DFT results

DFT (r2SCAN) gives tetragonal GaNi2Co in #123 (-2% biaxial strain in the (001) plane) a cell volume per atom of 11.1 Å3/atom.
vdW-DF-cx predicts that tetragonal P2O2Se in #139 has a heat of formation of -0.42 eV atom⁻¹.